Si3 Ti5 (P63/mcm, No. 193), vacancy-mediated Si self-diffusion jump, jump vector (0, -0.39, 0.5) in fractional coordinates, jump length 3.88 Å
functional: r²SCAN
remark: not checked against measurements; not relaxed in its magnetic state; the jump passes through an intermediate minimum
saddle-point energy relative to the initial state: 4.68 eV